Compound & Case & Functional & Remark & Result \\
\hline
bare TiN(100) & reaction MoCl5 → MoCl4* + Cl* at a full inhibitor layer of 2,2,6,6-tetramethyl-3,5-heptanedione (enol) (bound by Hthd → C11H19O2* + ½ H2; 1.7 per nm²), less one molecule per cell,, 1.78 nm² cell, gas at 10 Pa & transition-state theory on r2SCAN+rVV10 & not checked against measurements; its electronic state is in doubt; with estimated vibrations & activation energy for reaction out of the adsorbed state from the Arrhenius equation at 400 °C 0.94 eV; log10(ν / s⁻¹) of the reaction out of the adsorbed state at 400 °C 13.2; log10 of the surface reaction rate constant relative to the adsorbed state, k in s⁻¹, T = 400 °C 6.2; log10 of the backward rate constant (s⁻¹) at 400 °C 6.7; lg(r$_f$ / s⁻¹) per site, reverse reaction excluded, T = 400 °C 4.1 \\
amorphous SiO$_2$ with 4.1 OH per 100 Å² of surface & reaction [C2H3O2]* + CoCp(CO)2 → [C2H3O2]Co(C5H5)(CO)* + CO (CoCp(CO)2 = dicarbonyl(cyclopentadienyl)cobalt) at a full inhibitor layer of acetic acid (bound by AcOH + OH* → C2H3O2* + H2O; 3.4 per nm²), supercell area 1.45 nm², p$_{gas}$ = 10 Pa & transition-state theory on r2SCAN+rVV10 & not checked against measurements; an unconfirmed saddle; one patch of a glass that a learned potential made; the slab has a lower form; with estimated vibrations & base-10 logarithm of the per-site net rate in s⁻¹ at 150 °C, assuming no competing reactions -17.1; base-10 logarithm of the per-site net rate in s⁻¹ at 250 °C, assuming no competing reactions -13.5; base-10 logarithm of the per-site net rate in s⁻¹ at 350 °C, assuming no competing reactions -11.2 \\